crystal	method	remark	mean Born effective charge of boron [e]	mean Born effective charge of sodium [e]	mean Born effective charge of oxygen [e]	mean Born effective charge of silicon [e]
SiO2–Na2O–B2O3 glass (74.2 mol% SiO2, 20.8 mol% Na2O, 5 mol% B2O3)	r2SCAN+rVV10	a learned potential made the glass	2.03	1.07	-1.59	3.07